Computed values

1. pristine Cu(100), ordered monolayer of the alkyne C10H18 (R-C≡CH → RCC* + ½ H2, R = octyl), areal density 5.26 nm⁻², 2-molecule supercell: rev-vdW-DF2 (remark: this kind of calculation missed its lab check; such tilts were far too large) mean tilt angle θ of the tails relative to the surface normal 19.5 degrees